compound	space group	system	method	result	expt.
Ti4NbCo	P4/mmm	-	DFT-HSE06	cell volume per atom 16.2 Å³/atom	-
AuAlS2	#122	-	DFT-PBEsol	theoretical band gap 0.72 eV	-
TiNb2V	#216	-	DFT-r2SCAN	unit cell dimension a 6.427 Å; density 7.120 g/cm³; mean NN distance 2.783 Å	-
MoIr3	P63/mmc	-	BEEF-vdW	electronic density of states near the Fermi level (within about 0.2 eV) 0.650 states/eV per atom	-
LaRu2SiAs	#107	biaxially strained by +0.5% in the (001) plane	PET-MAD-S 1.6 (machine-learned potential)	softest optical mode frequency at q = 0 (negative if unstable) 95.91 cm⁻¹	-
indium sulfide (In2S3)	#12	biaxially strained by +2% in the (001) plane	DFT-r2SCAN	softest optical mode frequency at q = 0 (negative if unstable) 24.73 cm⁻¹; average high-frequency dielectric constant 7.028; zero-frequency electronic refractive index (directional average) 2.651	In2S3 (β, I41/amd): electronic permittivity = 6.5 (300 K, n-type); In2S3 (γ, P-3m1): refractive index = 2.84 (300 K, Sb-doped)
Sc3N2	#164	biaxially strained by +1% in the (0001) plane	DFT-PBEsol	cell volume per atom 14.0 Å³/atom	-
fluorite cadmium fluoride	#225	-	r²SCAN+D3(BJ)	theoretical band gap 3.75 eV	band gap = 8.0 eV (cubic fluorite)
HfMoSn	#139	lattice fixed to that of HfNbSn	DFT-PBEsol	electronic density of states near the Fermi level (within about 0.2 eV) 0.697 states/eV per atom	-
CsSrTlCl6	#149	-	DFT-PBEsol	softest optical mode frequency at q = 0 (negative if unstable) 15.83 cm⁻¹; average high-frequency dielectric constant 2.717; zero-frequency electronic refractive index (directional average) 1.648; birefringence (ne − no) -0.084	-
CaNi4S8	R-3m	-	DFT-HSE06	theoretical band gap 0.00 eV	-
3R-MoSSe	-	-	rev-vdW-DF2	cell volume per atom 19.1 Å³/atom	-